surface dissociation step CH3CH(CH3)CH3* + * → CH3CH(CH2)CH3* + H* on Al/Sc-terminated Al3Sc(111) by harmonic transition-state theory on RPBE//rev-vdW-DF2 -> base-10 logarithm of the per-site reverse rate constant in s⁻¹ at 300 °C and unit coverages 4.1, log10 of the reactive sticking coefficient at 300 °C -17.9
bcc W(110) roughened by 0.5 monolayer of its own atoms on random lattice sites, mean of 2 realizations, slab cross-section 114 Å² by r²SCAN (remark: not checked against measurements) -> fraction of reflected electrons with conserved in-plane wavevector 0.31, proportion of electrons scattered into another band on reflection 0.40